First-principles data

Calculations on a (001) film of NbRh (about 11 Å thick, with Zr for the outermost Nb) with hybrid DFT (HSE06) yield an E_vac − E_F of 4.10 eV.

Calculations on HfPt2O6 [P-31m] with DFT (PBEsol) yield a lowest zone-center optical phonon frequency (negative if imaginary) of 153.4 1/cm.

Calculations on the (010) face of Mg3HfTi2N6 [#12] (13.8 Å thick) with optB88-vdW yield an EA of 3.70 eV.

With DFT (r2SCAN), we obtain for the (100) face of MgTi2Pt2 [#127] (7.5 Å thick) a mean nearest-neighbor separation of 2.608 Å, a z_max − z_min of the slab's atomic positions of 5.781 Å and a minimum nearest-neighbour distance of 2.564 Å.

Calculations on O_F (site 1 of 3) in NiBF5 [#15] (1/20 substitution) with hybrid DFT (HSE06) (remark: not the ground state) yield a calculated largest gap near E_F of 3.360 eV, a calculated energy gap between occupied and unoccupied states of 3.360 eV, a total spin magnetic moment of the cell of 9 μB and a maximum atom-resolved spin moment of 1.825 μB.

With optB86b-vdW, we obtain for PdAl2 [Fm-3m] (remark: doubtful) a density of states N(E) averaged over approximately E_F ± 0.4 eV of 0.346 states/eV per atom.

Calculations on the (10-11) surface of ZrFe6Ge6 [P6/mmm] (7.6 Å film) with DFT (r2SCAN) (remark: not the ground state) yield a magnetization M of 1.23 μB per atom.

Calculations on V_Mn⁰ in MnRu2As [#123] (32-atom cell, chemical potentials of the pure elements) with r2SCAN+rVV10 yield an E_f of 1.55 eV.

Calculations on the (100) face of PdAu2Zn6 [#12] (8.3 Å thick) with HISS (remark: doubtful) yield an E_vac − E_F of 4.14 eV.

With DFT (r2SCAN), we obtain for the (100) surface of BaMgCu [P4/nmm] (8.7 Å film) a mean nearest-neighbor separation of 2.868 Å, a z_max − z_min of the slab's atomic positions of 6.598 Å and a minimum nearest-neighbour distance of 2.611 Å.

With r2SCAN+SOC, we obtain for B_C (next to 6 Nb) in TaNb2MoC2 [#156] (1/8 substitution) a density of states N(E) averaged over approximately E_F ± 0.4 eV of 0.346 states/eV per atom.

Calculations on the (001) surface of TaCo2B4 [Immm] (18.5 Å film) with DFT (PBEsol) yield a density of states N(E) averaged over approximately E_F ± 0.2 eV of 0.407 states/eV per atom.